We ran HSE06 + SOC on Al0.3125Ga0.6875As0.9375Sb0.0625/In0.625Ga0.375As on In0.1875Ga0.8125As(001) and found that its conduction band offset (second layer relative to the first layer) is -0.649 eV, its valence band offset (first layer relative to the second layer) is -0.202 eV, its theoretical band gap of the first layer is 1.43 eV and its theoretical band gap of the second layer is 0.580 eV. When β-In0.25Ga1.75O3/β-Al0.75In0.5Ga0.75O3 on β-Ga2O3(001) is calculated with a dielectric-dependent hybrid + SOC, the conduction band offset (second layer relative to the first layer) is 0.229 eV, the theoretical band gap of the first layer is 4.86 eV and the theoretical band gap of the second layer is 4.99 eV. When the ZnO/Mg₀.₂₅Cd₀.₁₂₅Zn₀.₆₂₅O interface, (101̄0) orientation, at the in-plane lattice constant of ZnO is calculated with HSE06 + SOC, the conduction band offset (second layer relative to the first layer) is 0.0135 eV, the theoretical band gap of the first layer is 2.47 eV and the theoretical band gap of the second layer is 2.72 eV. When the ZnSe/Mg₀.₈₁₂₅Cd₀.₁₈₇₅S interface, (001) orientation, at the in-plane lattice constant of GaAs is calculated with HSE06 + SOC, the conduction band offset (second layer relative to the first layer) is 0.200 eV, the valence band offset (first layer relative to the second layer) is 1.37 eV, the theoretical band gap of the first layer is 2.32 eV and the theoretical band gap of the second layer is 3.89 eV. We ran HSE06 + SOC on the GaSb₀.₈₇₅As₀.₁₂₅/Al₀.₄₃₇₅Ga₀.₅₆₂₅As₀.₂₅Sb₀.₇₅ interface, (001) orientation, at the in-plane lattice constant of AlAs₀.₂₅Sb₀.₇₅ and found that its conduction band offset (second layer relative to the first layer) is 0.307 eV, its valence band offset (first layer relative to the second layer) is 0.247 eV, its theoretical band gap of the first layer is 0.581 eV and its theoretical band gap of the second layer is 1.14 eV. When the GaAs/Al₀.₃₇₅Ga₀.₆₂₅As₀.₂₅P₀.₇₅ interface, (001) orientation, at the in-plane lattice constant of GaAs is calculated with HSE06 + SOC, the conduction band offset (second layer relative to the first layer) is 0.0571 eV, the valence band offset (first layer relative to the second layer) is 0.428 eV, the theoretical band gap of the first layer is 1.30 eV and the theoretical band gap of the second layer is 1.79 eV. When In0.125Ga0.875As/In0.5625Al0.1875Ga0.25P on GaAs(001) is calculated with HSE06 + SOC, the conduction band offset (second layer relative to the first layer) is 0.396 eV, the valence band offset (first layer relative to the second layer) is 0.600 eV, the theoretical band gap of the first layer is 1.09 eV and the theoretical band gap of the second layer is 2.08 eV. When the ZnO/Zn₀.₉₃₇₅Mg₀.₀₆₂₅O interface, (0001) orientation, at the in-plane lattice constant of ZnO is calculated with HSE06 + SOC, the conduction band offset (second layer relative to the first layer) is 0.0955 eV, the theoretical band gap of the first layer is 2.47 eV and the theoretical band gap of the second layer is 2.61 eV.